Calculated properties

compound & symmetry & case & functional & remark & result & observed \\
\hline
rock-salt lead(II) sulfide & - & - & the study of doping limits (r2SCAN, against HSE06's band edges) & - & n-type doping limit below the conduction-band bottom -0.19 eV; p-type doping limit above the valence-band top -0.48 eV & - \\
Ag$_{2}$InGaO$_{4}$ (silver indium gallium oxide) & P2/m & - & r²SCAN & - & formation energy -1.30 eV/atom & - \\
Cd2SnS4 & I-42m & - & r²SCAN & - & formation energy -0.64 eV/atom & - \\
CaPd$_{2}$As$_{2}$ (calcium palladium arsenide) & I4/mmm & - & r²SCAN & - & density 7.07 g/cm³; energy above competing phases 15 meV/atom; cohesive energy 4.00 eV/atom; states at Fermi level 0.35 per eV per atom & - \\
Ba$_{2}$CrSbO$_{6}$ & P6$_{3}$/mmc & - & r²SCAN & - & magnetic moment 0.00 μB/atom & - \\
V$_{6}$CrSi (vanadium chromium silicide) & Pm-3 & (111) face & r²SCAN & - & surface energy 2.79 J/m2 & - \\
Ti$_{4}$Zn$_{3}$Al intermetallic & Pmmm & - & r²SCAN & - & bulk modulus 115 GPa & - \\
Ta$_{4}$Nb$_{2}$C$_{5}$ (tantalum niobium carbide) & C2/m & neutral C vacancy (V$_{\mathrm{C}}$) & r²SCAN & - & energy of a vacancy of the most electronegative element 1.02 eV; change of the net moment by a vacancy 0.00 μB & - \\
Ag$_{4}$SnTe$_{5}$ (silver tin telluride) & I4/m & neutral Sn vacancy (V$_{\mathrm{Sn}}$), Sn-rich & r2SCAN+rVV10 & - & formation energy 1.08 eV & - \\
Y$_{5}$Al$_{3}$ intermetallic & P6$_{3}$/mcm & - & r²SCAN & - & formation energy -0.33 eV/atom & - \\
Sr$_{7}$Al$_{12}$ReO$_{24}$Se$_{2}$ & Cm & - & r²SCAN & - & magnetic moment 0.07 μB/atom & - \\
TaNi$_{9}$Sb$_{2}$ (tantalum nickel antimonide) & P4/mmm & - & r²SCAN & - & density 10.61 g/cm³; energy above competing phases 30 meV/atom; cohesive energy 4.75 eV/atom; states at Fermi level 0.46 per eV per atom & - \\
FeCo$_{4}$Ga intermetallic & C2/m & - & r²SCAN & - & magnetic moment 1.65 μB/atom & - \\
Rh2Pt5 & C2/m & (112) surface & r²SCAN & - & work function 5.50 eV & - \\
SrCd2Ge2 & I4/mmm & - & r²SCAN & - & magnetic moment 0.00 μB/atom & - \\
MoMn$_{3}$B$_{4}$ (molybdenum manganese boride) & Pm & (012) face & RPBE & - & adsorption energy of H by RPBE -0.464 eV; adsorption energy of CO by RPBE -1.37 eV; adsorption energy of H less that of CO by RPBE 0.90 eV & - \\
ScHf6N8 & Fm-3m & (100) surface, slab: large & RPBE & - & adsorption energy of H by RPBE -0.45 eV; adsorption energy of S by RPBE -0.56 eV; adsorption energy of H less that of S by RPBE 0.12 eV & - \\
La$_{2}$W$_{3}$O$_{12}$ (lanthanum(III) tungstate) & Pbcn & - & r²SCAN & - & density 4.15 g/cm³; energy above competing phases 49 meV/atom; cohesive energy 6.69 eV/atom & La2W3O12 (C2/c): density 6570 kg/m³ \\
BaLaZnRuO$_{6}$ & P1 & - & r²SCAN & - & formation energy -2.36 eV/atom & - \\
BaSn intermetallic & Cmcm & (010) face & r²SCAN & - & work function 1.74 eV & - \\
Mg$_{2}$Ga$_{2}$O$_{5}$ (magnesium gallium oxide) & R3m & - & HSE06 & - & least vertical distance from the electrons' band to the next, near its edge, in HSE06, up to 5 eV 1.58 eV & - \\
CdBeSe2 & P-4m2 & - & r2SCAN+rVV10 & - & density 5.22 g/cm³; energy above competing phases 72 meV/atom; cohesive energy 3.41 eV/atom & - \\
Zn$_{5}$Te$_{4}$Se & P3m1 & (11-20) face & r2SCAN+rVV10 & - & ionization potential 5.53 eV & - \\
Zr$_{3}$O$_{2}$ (zirconium oxide) & R-3c & - & r2SCAN+rVV10 & - & shear modulus 112 GPa; Young's modulus 281 GPa & - \\
double perovskite La$_{2}$MgSnO$_{6}$ & - & (010) face & r2SCAN+rVV10 & - & semilocal electron affinity 1.57 eV; semilocal ionisation energy 6.43 eV & - \\
CsPrZnTe$_{3}$ (cesium praseodymium zinc telluride) & Cmcm & - & HSE06 & 4f levels left out & theoretical least direct gap 2.06 eV; theoretical band gap with spin-orbit coupling 1.80 eV & band gap 2.12 eV (orthorhombic, approximate) \\
LuPt2Ge & Cmcm & - & r²SCAN & - & formation energy -1.08 eV/atom & - \\
NaPr$_{2}$NbO$_{6}$ (sodium praseodymium niobium oxide) & P2$_{1}$/c & - & r²SCAN & - & formation energy -3.23 eV/atom & - \\
MnP-type vanadium arsenide & - & (011) face & r²SCAN & - & surface energy 1.41 J/m2 & - \\
TaNb3Se2 & P4mm & - & r²SCAN & - & density 8.76 g/cm³; energy above competing phases 0 meV/atom; cohesive energy 6.00 eV/atom; states at Fermi level 0.65 per eV per atom & - \\
Rb2TiO3 & Cmce & - & HSE06 & - & theoretical least direct gap 5.57 eV; theoretical band gap with spin-orbit coupling 5.54 eV; density 3.64 g/cm³; energy above competing phases -37 meV/atom & - \\
monoclinic copper germanium sulfide & - & - & r2SCANh & - & magnetic moment 0.00 μB/atom & - \\